[HISS] near-interfacial V_In in an amorphous HfO2/In2O3 bilayer, both layers amorphous, 3.0 Å from interface 1 on the amorphous In2O3 side (remark: one site in one model; the glass itself may hold the carrier; includes a wider rearrangement of the stack; the same calculation in HSE06 missed its lab check): defect level (-1/-3) above E_V of a-In2O3 = 2.65 eV